Computed values

Within DFT (r2SCAN), Mg4PdCu3 (space group P4/mmm) is found to have an imaginary dielectric function ε_2 (interband only) at 3 eV of 5.8 and an imaginary dielectric function ε_2 (interband only) at 5 eV of 3.8.

Within DFT (r2SCAN), LaY5In6 (space group Immm, No. 71) is found to have an imaginary dielectric function ε_2 (interband only) at 0.5 eV of 19, an imaginary dielectric function ε_2 (interband only) at 0.75 eV of 25, an imaginary dielectric function ε_2 (interband only) at 1 eV of 39, an imaginary dielectric function ε_2 (interband only) at 1.25 eV of 42, an imaginary dielectric function ε_2 (interband only) at 1.5 eV of 35 and an imaginary dielectric function ε_2 (interband only) at 2 eV of 25.

CuGa4 (space group Cmmm, No. 65) was studied in DFT (r2SCAN), where its imaginary dielectric function ε_2 (interband only) at 0.5 eV equals 120, its imaginary dielectric function ε_2 (interband only) at 0.75 eV equals 61, its imaginary dielectric function ε_2 (interband only) at 1 eV equals 44, its imaginary dielectric function ε_2 (interband only) at 1.25 eV equals 43, its imaginary dielectric function ε_2 (interband only) at 1.5 eV equals 32 and its imaginary dielectric function ε_2 (interband only) at 2 eV equals 31.

ErBi (space group Fm-3m) was studied in r²SCAN+rVV10, where its imaginary dielectric function ε_2 (interband only) at 0.5 eV equals 8.8, its imaginary dielectric function ε_2 (interband only) at 0.75 eV equals 2.2, its imaginary dielectric function ε_2 (interband only) at 1 eV equals 6.1, its imaginary dielectric function ε_2 (interband only) at 1.25 eV equals 15, its imaginary dielectric function ε_2 (interband only) at 1.5 eV equals 14 and its imaginary dielectric function ε_2 (interband only) at 2 eV equals 13.